With GGA-PBEsol, we obtain for Ag3 Ta2 [I4/mmm, #139] (same cell size and shape as Ta$_{2}$Cu$_{3}$) an average DOS within approximately ±0.2 eV of the Fermi level of 0.621 states/eV per atom.
With rVV10, we obtain for Si2C3 [Imma] (+0.8% biaxial strain in the (010) plane) (remark: doubtful: the k-mesh, or the interpolation on it, may be too coarse) an average DOS within approximately ±0.2 eV of the Fermi level of 0.231 states/eV per atom.
Calculations on Pu1 Si3 [P4/mmm, #123] with PBEsol+SOC yield an average DOS within approximately ±0.4 eV of the Fermi level of 0.922 states/eV per atom, a maximum local spin moment of 3.737 μB and a maximum magnitude of the site-projected orbital moment of 1.416 μB.
With GGA-PBEsol, we obtain for Br3 Cs1 Cu1 [I4/mmm, #139] a formation enthalpy of -1.08 eV atom⁻¹.
Calculations on Lu1 O1 Si1 [R-3m, #166] with DFT-LDA yield an average volume per atom of 15.5 Å^3/atom.
With r²SCAN, we obtain for Ag9 Ni1 Ta2 [P4/mmm, #123] (same cell size and shape as Ta$_{2}$Pt$_{9}$Ni) (remark: doubtful) a maximum local spin moment of 1.129 μB.
Calculations on Ag2 Co1 Cu3 Sn2 [Pm, #6] (under an applied pressure of 8 GPa) with r²SCAN yield a lattice parameter a of 4.579 Å, a b-axis length of 4.361 Å, a cell parameter along the c axis of 5.797 Å, a theoretical density of 10.08 g/cm³, an avg. NN distance r$_{NN}$ of 2.607 Å and a shortest Ag nearest-neighbour distance of 2.607 Å.
With HLE16, we obtain for C$_{25}$H$_{20}$BrNO$_{3}$ [P1, #1] (under an applied pressure of 1.5 GPa) a calculated E$_{g}$^dir of 2.958 eV.
With PBEsol+DMFT, we obtain for Ag3 Ni4 [I4/mmm, #139] a calculated bandgap energy of 0.00 eV.
Calculations on Ni3Sn [P63/mmc] (+2% uniaxial strain along [0001]) with DFT-LDA yield an average DOS within approximately ±0.2 eV of the Fermi level of 0.647 states/eV per atom.
Calculations on H5 K2 Sc1 [P4/mmm, #123] with RPA@r2SCAN yield a formation enthalpy of -0.33 eV atom⁻¹.
With LDA (VWN), we obtain for Nb1 Pb1 S3 [Pm-3m, #221] a calculated bandgap energy of 0.00 eV. As measured, Nb1 Pb1 S3 (tetragonal) has a band gap of 0 eV (a metal, no gap).